Simulation summary

Se1 Te2 Y4 (space group R-3m, rhombohedral) was studied in SG4, where its volume per atom equals 27.7 Å3/atom.
Within B1WC, HfPtSe4 (space group P1) is found to have a calculated energy gap of 1.13 eV.
Within evGW0@r2SCAN, Cd1 Cu1 Ga1 Hg1 S4 (space group I-4, tetragonal) is found to have a calculated direct gap Eg,dir of 0.990 eV.
LaMoN3 (space group Ama2) was studied in DD-r2SCANH, where its calculated energy gap equals 1.90 eV.